Simulation summary

The (11-20) surface of CdPbSTe (R3m) (6.3 Å film) was studied in HSE06@PBE, where its calculated minimum vertical band gap equals 2.659 eV.
Within r2SCAN+rVV10, the (11-20) surface of TaPbS2 (P63/mmc) (4.9 Å film) (remark: doubtful) is found to have a DOS within ~0.2 eV of E_F of 0.315 states/eV per atom.